Calculated properties

crystal & space group & theory & result \\
\hline
LaYMo2O8 & I-4 & r²SCAN+U & mass density 5.70 g/cm^3 \\
La6Sb3AsP2 & No. 12 & r²SCAN+rVV10 & DOS-weighted average of E − EF over occupied P 3p states -1.91 eV \\
Ti8Bi9 & P4/nmm & r2SCAN & net spin moment 0.00 μB/atom \\
cubic sodium tetraselenophosphate & No. 217 & r²SCAN shifted to the HSE06 gap & refractive index extrapolated to infinite wavelength 2.23; high-frequency relative permittivity 4.98; refractive index at 589 nm 2.35; E_onset (direct absorption, α = 1/μm) 3.27 eV; computed energy difference ΔE (absorption onset minus band gap) 1.18 eV; E_onset (direct absorption, α = 10/μm) 3.95 eV \\
CaCo4In6 & I-42m & r2SCAN & volume dependence of the magnetic moment, ∂ln m/∂ln V 0.94; inverse volume compressibility 80.0 GPa \\
La5Co2Al3 & Cmcm & r2SCAN & distance between the nearest cobalt and aluminum atoms 2.44 Å; distance between the nearest lanthanum and cobalt atoms 2.65 Å; distance between the nearest lanthanum and aluminum atoms 3.20 Å \\
LiBeB14 & No. 74 & r2SCAN & interband contribution to ε2 at 3 eV 1.7; interband contribution to ε2 at 5 eV 7.4 \\
Cu6CrO8 & No. 200 & r²SCAN+U & largest local spin moment inside an integration sphere 2.07 Bohr magnetons \\